Calculated properties

compound; method; remark; specific resistance [fΩ m²]; mean electron reflection probability [%]; Landauer conductance per area [×10¹⁵ S/m²]
Σ13 (31-40)[0001] symmetric tilt grain boundary in hcp Os; PBEsol + spin-orbit coupling + Landauer transport; the same calculation in r2SCAN missed its lab check; 1.17; 56.4; 0.4799